compound & space group & case & method & remark & result & lab value \\
\hline
Pt$_2$CsFr$_3$H$_4$ & Amm2, No. 38 & - & r²SCAN+SOC & - & cell volume per atom 27 Å³/atom & - \\
TaCoSi & F-43m & - & GGA-PBEsol & - & cell volume per atom 14 Å³/atom & - \\
ZnBeTe$_2$ & P3m1, No. 156 & -1.5% biaxial strain parallel to (0001) & r²SCAN & - & average κ$_L$ at 300 K 22.69 W/(m·K); lattice thermal conductivity κ$_⊥$ (normal to c) at 300 K 24.91 W/(m·K); c-axis lattice thermal conductivity at 300 K 18.27 W/(m·K); mean κ$_{lat}$ of the monoisotopic crystal at T = 300 K 25.27 W/(m·K) & - \\
Cu$_2$InYO$_4$ & P2/m, No. 10 & - & r²SCAN & - & average κ$_L$ at 300 K 12.30 W/(m·K); mean κ$_{lat}$ of the monoisotopic crystal at T = 300 K 12.42 W/(m·K) & - \\
ZnMgGeS$_4$ & I$\bar{4}$, No. 82 & -1.2% uniaxial deformation along [110] & r²SCAN & - & computed E$_g$ (direct) 2.875 eV & - \\
In2AlGaTe6 & P1 & - & GGA-PBEsol & doubtful & mean electronic dielectric constant ε$_∞$ 11.51; long-wavelength index of refraction (isotropic average) 3.392 & - \\
GaCo$_2$LiO$_4$ & I$\bar{4}$2m, No. 121 & - & GGA-PBEsol & - & net magnetization 0.0 μB per atom & - \\
RbKLi2Se2 & P4mm & +3% biaxial strain in the (110) plane, other dimensions held & GGA-PBEsol & - & static dielectric constant 10 & - \\
Sc3RhIn2 & P4/mmm & - & r²SCAN & - & computed E$_{gap}$ 0.0 eV & - \\
SrSWO$_6$ & P3, No. 143 & - & GGA-PBEsol & - & density 5.169 g/cm³; mean distance to the closest neighbouring atom 1.750 Å; lattice constant a 5.322 Å; unit cell dimension c 5.233 Å; mean distance between the strontium site and the 9 closest atoms 2.733 Å & - \\
molybdenum monocarbide (MoC) & P2$_1$/m, No. 11 & - & r²SCAN-L & - & cell volume per atom 11 Å³/atom & - \\
Sn$_3$Ge$_8$Pb & P3m1, No. 156 & -1.5% biaxial strain parallel to (11$\bar{2}$0) & GGA-PBEsol & - & cell volume per atom 27 Å³/atom & - \\
La2Ga2TeSe3 & Pm & - & GGA-PBEsol & - & Voigt–Reuss–Hill shear modulus 38.99 GPa; E$_{VRH}$ 97.00 GPa; highest Γ-point phonon frequency of the simulation cell 209.2 cm-1; mixing energy relative to LaGaSe$_2$ and LaGaTe$_2$ in the Pmc21 structure 1.258 meV per atom; VRH Poisson's ratio 0.244; longitudinal sound velocity v$_l$ (polycrystalline) 4.199 km s⁻¹ & - \\
Al$_2$GaB$_2$N$_5$ & Imm2, No. 44 & under 4 GPa pressure & r²SCAN0 & - & computed E$_g$ (direct) 5.241 eV & - \\
TiSi$_3$C$_4$ & P3m1, No. 156 & +0.8% uniaxial deformation along [0001] & r²SCAN & without LO-TO splitting & highest-frequency Γ mode without LO–TO splitting 862 cm-1 & - \\
chalcopyrite CuGaS2 & I-42d & -1% uniaxial strain along [110] & HSE & - & mean transverse normal strain 0.283 % & - \\
Al$_5$Co$_2$Ru$_3$ & P4/mmm, No. 123 & - & GGA-PBEsol & - & phonon-limited in-plane resistivity ρ$_{ab}$ at 300 K 8.508 micro-ohm cm; c-axis ρ$_e$-ph at 300 K 16.15 micro-ohm cm; e-ph coupling constant 0.280; electronic mean free path ℓ at 300 K 10.59 nm & - \\
ZrTi2TaN4 & R3m & - & GGA-PBEsol & - & minimum optical phonon frequency ω$_{min}$ at the Γ point (imaginary modes negative) 115.2 cm-1 & - \\
AuCuY$_2$ & Fm$\bar{3}$m, No. 225 & in the unit cell of Y$_2$CuGa & GGA-PBEsol & - & minimum optical phonon frequency ω$_{min}$ at the Γ point (imaginary modes negative) 61.64 cm-1 & - \\
Hf3ZrS8 & P-3m1 & - & HSE06+D3(BJ) & - & computed E$_g$ (direct) 1.628 eV & - \\
Ti8PbGe3 & Imm2 & - & HSE & - & computed E$_{gap}$ 0.0 eV & - \\
AlGa$_2$P$_2$As & P$\bar{3}$m1, No. 164 & under 3 GPa pressure & MACE-MPA-0 (machine-learned potential) & without LO-TO splitting & highest-frequency Γ mode without LO–TO splitting 251 cm-1 & - \\
InHf$_2$S & R3m, No. 160 & - & GGA-PBEsol & - & electrical resistivity at 300 K 39 micro-ohm cm & - \\
AlTlCu$_2$S$_4$ & I$\bar{4}$2m, No. 121 & - & HSE & - & m$_e$* 0.18 mₑ & - \\
CoFe$_2$ & C2/m, No. 12 & - & r²SCAN & - & D(E) averaged from about 0.4 eV below to about 0.4 eV above E$_F$ 0.369 states/eV per atom; spin polarisation of the electronic states near the Fermi level -32.59 %; maximum site-projected spin moment 2.939 μB & - \\
ordered HgSe$_{0.4}$Te$_{0.6}$ & R3m, No. 160 & - & GGA-PBEsol & - & minimum optical phonon frequency ω$_{min}$ at the Γ point (imaginary modes negative) 16.08 cm-1 & - \\
Cu3Al & P63/mmc & - & MS-B86bl & doubtful: it includes the strain energy of another functional's geometry & formation energy from the elements -0.2 eV atom⁻¹ & Cu3Al (phase not stated): formation enthalpy = -16.8 kcal/mol (298 K) \\
NiLaMgSi$_2$ & I$\bar{4}$m2, No. 119 & in the unit cell of MgLaPdSi$_2$ & WC & - & D(E) averaged from about 0.2 eV below to about 0.2 eV above E$_F$ 0.312 states/eV per atom & - \\
Ba2LaNbO6 & C2/m & - & GGA-PBEsol & - & formation energy from the elements -3.1 eV atom⁻¹ & - \\
wurtzite boron monophosphide & - & [11$\bar{2}$0] axis strained by +1.6%, remaining dimensions unchanged & PET-OMat-S (machine-learned potential) & - & minimum optical phonon frequency ω$_{min}$ at the Γ point (imaginary modes negative) 215.3 cm-1 & - \\
BeCaBaN$_2$ & Cmcm, No. 63 & - & r²SCAN & doubtful: the cell and its end members may not have kept one structure & mixing energy relative to Ba$_2$BeN$_2$ and Ca$_2$BeN$_2$ in the I4/mmm structure 86.23 meV per atom & - \\
CoFeCrSi & F$\bar{4}$3m, No. 216 & - & OFR2 & doubtful & D(E) averaged from about 0.2 eV below to about 0.2 eV above E$_F$ 0.653 states/eV per atom; average band velocity magnitude at E$_F$ 1.932 10⁵ m/s; spin polarisation of the electronic states near the Fermi level 60.97 %; maximum site-projected spin moment 2.505 μB & - \\